Calculated properties

## AlAu3 (Pmmn)
r2SCAN results
average Bader volume of Au: 19.8 Å3
average Bader volume of Al: 7.6 Å3